Compound	Case	Functional	Length of the newly formed Si–N bond in the product [angstrom]
β-Si3N4(0001) with respective NH2 and NH surface densities of 6.0 and 6.0 nm⁻²	reaction NH2* + aniline → NHPh* + NH3 (surface group's replacement), 1.50 nm² cell	r2SCAN+rVV10	1.76